Calculated properties

Crystal & Case & Theory & Remark & Sr 3d5/2 CEBE (vs. vacuum, calibrated to one measured line) [eV] \\
\hline
gaseous bis(pentamethylcyclopentadienyl)strontium (Sr(C5Me5)2) & Sr atom (bonded to 10 C), isolated molecule & RPBE ΔSCF on r2SCAN+rVV10 geometries & its lab check passed, but lacked some of these elements; its calibration, in a metal, may not carry over & 138.76 \\